Simulation summary

formula; symmetry; theory; remark; mixing enthalpy with respect to R-3 SrIn2SnO6 and R-3 SrAl2SnO6 [meV atom⁻¹]
rhombohedral SrAlInSnO6; R3, #146; Hartree-Fock; doubtful: it includes the strain energy of another functional's geometry; 33.80